Simulation summary

trigonal FeGa2S4 | r²SCAN+rVV10 | ⟨μ_spin(Fe)⟩ including induced moments 4 μB
YbSe2 (space group P4/nmm) | HSE06 | size of the largest magnetic moment inside any ytterbium atomic sphere 0.71 μB
tetragonal yttrium ruthenium copper silicide (YRuCuSi2) (space group I-4m2) | r2SCAN | principal component of the electric field gradient at the yttrium site -1.08 ×10²¹ V/m² | Y-site field-gradient asymmetry parameter 0.00 | principal component of the electric field gradient at the ruthenium site -5.72 ×10²¹ V/m² | Ru-site field-gradient asymmetry parameter 0.00 | Ru NQCC (absolute value) 63.6 MHz | highest Ru NQR frequency 19.1 MHz
monoclinic thallium silver manganese chloride (TlAgMnCl4) (space group P21/m) | r²SCAN+U+rVV10 | E_f -1.2 eV atom⁻¹
tetragonal Ti4MnRu3 intermetallic (space group P4/mmm) | r2SCAN | absorptive part of the interband relative permittivity at 3 eV 28 | absorptive part of the interband relative permittivity at 5 eV 14
hexagonal YScH2Br4 (space group P-6m2) | r²SCAN+rVV10 | energy separation between the two highest valence bands 0.53 eV
rhombohedral ordered Sr0.5Ca0.5AgCl3 (space group R3) | r²SCAN+rVV10 | electron effective mass 0.43 m_e
trigonal barium silver selenide (BaAg2Se2) (space group P-3m1) | r²SCAN+rVV10 | m_h (∥ ab) 0.53 m_e | hole effective mass along the c axis 1.0 m_e
tetragonal molybdenum nickel silicide (MoNi2Si2) (space group P4/mbm) | r2SCAN | shear modulus 122 GPa | elastic modulus 312 GPa | Poisson's ratio (μ) 0.28 | mass per unit volume 7.56 g cm⁻³ | hydrostatic bulk modulus 233 GPa | A^U 0.10
tetragonal Y5Sb4Te (space group I4/m) | r²SCAN+rVV10 | elastic modulus c16 20.7 GPa
monoclinic SrBiO(BO3) (space group P21/c) | r2SCAN | principal component of the electric field gradient at the strontium site 8.21 ×10²¹ V/m² | Sr-site field-gradient asymmetry parameter 0.83 | Sr NQCC (absolute value) 60.5 MHz | highest Sr NQR frequency 9.50 MHz | principal component of the electric field gradient at the bismuth site -58.4 ×10²¹ V/m² | Bi-site field-gradient asymmetry parameter 0.26
cubic barium zirconium tin oxide (Ba2ZrSnO6) (space group Fm-3m) | r2SCAN | mean Bader effective charge Q_B of Ba 1.58 e | mean Bader effective charge Q_B of Zr 2.64 e | mean Bader effective charge Q_B of Sn 2.56 e | mean Bader effective charge Q_B of O -1.39 e